Simulation summary

| Crystal | Space group | Method | Energy difference ΔE with respect to the Pmm2 ordered configuration [meV/atom] |
|---|---|---|---|
| orthorhombic Cd4SSeTe2 | Fmm2 | PBEsol | -0.901 |